Computed values

(010) ZrMg$_{2}$O$_{4}$ surface in C2/m, No. 12, 8.3 Å thick film; r²SCAN; γ$_{surf}$ 1.59 J/m^2
Pd20Zn3Cd in I4/mmm; GGA-PBEsol; electronic density of states near the Fermi level (within about 0.4 eV) 1.197 states/eV per atom; enthalpy of mixing ΔH$_{mix}$ from the P4/mmm end members Pd$_{5}$Zn and Pd$_{5}$Cd 11.77 meV per atom